Simulation summary

Ni2Pt (Immm) was studied in r²SCAN, where its formation energy per atom equals -0.09 eV atom⁻¹.

YMn3O5 (P63/mmc) was studied in r²SCAN, where its total magnetic moment per atom equals 0.00 μB per atom.

Within HSE, α-gallia (R-3c) is found to have a computed Eg (direct) of 4.89 eV, a density ρ of 6.47 g/cm^3 and an energy above the convex hull of competing phases of 29 meV/atom. In experiments on Ga2O3 (R-3c), the smallest direct gap is 5.3 eV (α (corundum)) and the density is 6.44 g/cm³ (corundum, calculated from unit cell).

Ni3Cu2Al4Ge2 (P-3m1) was studied in r²SCAN, where its density ρ equals 6.30 g/cm^3, its energy above the convex hull of competing phases equals 138 meV/atom, its crystal binding energy relative to isolated atoms equals 4.28 eV atom⁻¹ and its density of states at the Fermi level equals 0.29 per eV per atom.

Within r²SCAN, MnAl2B (Cmcm) is found to have a volume per atom of 11.8 Å3/atom.

KPt4 (P63/mmc) was studied in r²SCAN, where its density ρ equals 9.71 g/cm^3, its energy above the convex hull of competing phases equals 197 meV/atom, its crystal binding energy relative to isolated atoms equals 4.71 eV atom⁻¹ and its density of states at the Fermi level equals 0.93 per eV per atom.

Hf2Nb3BeGeSi2 (Pnma) was studied in GGA-PBEsol, where its formation energy per atom equals -0.72 eV atom⁻¹.

C3H10PO3N (P21) was studied in r2SCAN+rVV10, where its density ρ equals 1.57 g/cm^3, its energy above the convex hull of competing phases equals 69 meV/atom and its crystal binding energy relative to isolated atoms equals 4.23 eV atom⁻¹.

Within HSE, LiCa2IBr2ClF (P-1) is found to have a computed E_gap of 5.76 eV.

B2TeF6 (C2) was studied in HSE, where its computed Eg (direct) equals 2.13 eV.

Zr7NbNi8BAs7 (Pm) was studied in GGA-PBEsol, where its volume per atom equals 14.5 Å3/atom.

Within r²SCAN, the (10-17) facet of AlRuO3 (R32) (remark: may be polar) is found to have a specific surface energy of 2.21 J/m^2.

Within r2SCAN, against HSE06's band edges, interstitial H in AgZn2AlSe4 (I-4) is found to have a donor depth below Ec of 0.66 eV, a defect acceptor level above the valence band edge of 1.42 eV, a depth of the defect's deepest level from the nearer band edge of 0.66 eV and a formation energy of interstitial H⁺ with the Fermi level at the valence band maximum of 0.65 eV.

The (112) facet of YHf2Au7 (P4/mmm) was studied in r²SCAN, where its work function Φ equals 4.00 eV.

Ir7Zn4Ge6 (Im-3m) was studied in r²SCAN, where its total magnetic moment per atom equals 0.00 μB per atom.

Within r2SCAN+rVV10, the (102) facet of CdIn2GeN4 (I-42m) is found to have a specific surface energy of 1.83 J/m^2.

Within r²SCAN, the (01-12) facet of Ti6TaRu7 (R-3) is found to have a work function Φ of 3.90 eV.

cobalt monoarsenide (CoAs) (Pnma) was studied in r²SCAN, where its formation energy per atom equals -0.19 eV atom⁻¹. In the lab, it shows a formation enthalpy of -56.9 kJ/mol.

SrZrN2 (P4/nmm) was studied in r²SCAN, where its formation energy of the most stable exchange antisite pair equals 2.47 eV.

Within r²SCAN, the (010) facet of thorium monosilicide (ThSi) (Cmcm) (remark: on (010), C next to Th, H to Si and Th) is found to have a CH4 dissociation barrier starting from the gas-phase molecule at the r2SCAN level of 0.80 eV, an energy barrier for CH4 dissociation from the molecularly adsorbed state (r²SCAN) of 0.89 eV and a r2SCAN transition-state energy for CH4 dissociation of 0.80 eV.

Within r²SCAN, the (10-12) facet of Hf2GeN (P63/mmc) is found to have a work function Φ of 3.96 eV.

Within GGA-PBEsol, the (112) facet of Ba5Ge3 (P4/ncc) is found to have a work function Φ of 1.99 eV.

Within HSE, Ge20Si3 (Pm-3n) is found to have a computed Eg (direct) of 2.01 eV and a computed Eg (with SOC) of 1.78 eV.

SnH6C2P2O6 (P63) was studied in optB86b-vdW, where its interlayer sliding barrier equals 0.50 meV/Å² and its interlayer slip barrier (harder-to-shear interface if there are two) equals 0.50 meV/Å².